Simulation summary

hydroxylated monoclinic ZrO2(-111), with 4.5 bridging OH per nm², reaction HfCp2Cl2 → Hf(C5H5)2Cl* + Cl* (HfCp2Cl2 = dichlorobis(cyclopentadienyl)hafnium), 1.33 nm² cell, gas at 10 Pa
functional: transition-state theory on rev-vdW-DF2//r2SCAN+rVV10
remark: this method missed its lab check on sticking probabilities
common logarithm of the rate coefficient for the reverse process (per second) at 250 °C: 8.2

gas-phase reaction As(vinyl)Cl2 → AsCl2 + vinyl
functional: a collision-limit estimate on r2SCAN-D4//PBE0-D3(BJ)
remark: not checked against measurements
log10 of the upper-bound first-order rate constant (s⁻¹) in the high-pressure limit at 200 °C: -10.7
log10 of the upper-bound first-order rate constant (s⁻¹) in the high-pressure limit at 300 °C: -5.5
log10 of the upper-bound first-order rate constant (s⁻¹) in the high-pressure limit at 400 °C: -1.9

diamond cubic Si (Fd-3m), Al on Si's site next to interstitial C, in its lowest form at each charge
functional: HSE06
ΔEf (q = 0) at a hydrostatic volume change ΔV/V0 = -1.5%: 105 meV
ΔEf (q = 0) at a hydrostatic volume change ΔV/V0 = +1.5%: -104 meV
ΔEf at -2% biaxial strain in the (001) plane, lowest-energy defect orientation, q = 0: -130 meV
ΔEf at +2% biaxial strain in the (001) plane, lowest-energy defect orientation, q = 0: -338 meV
change in defect formation energy at -1% strain under uniaxial stress along [110] for charge state 0, most favorable orientation: -104 meV
change in defect formation energy at +1% strain under uniaxial stress along [110] for charge state 0, most favorable orientation: -80 meV

the second transition state in the aqueous cleavage of the Si-C bond of Si(OH)3-CH2SiH3 (a cluster model of SiC or SiCO) by two HF, 3 further explicit waters, etchant at 1 mol/L, its parts already together, associative path; at this point: Si-C breaks and H transfer
functional: B3LYP-D4/C-PCM
Si–C(leaving group) distance: 2.130 Å
absolute value of the imaginary frequency: 1190 1/cm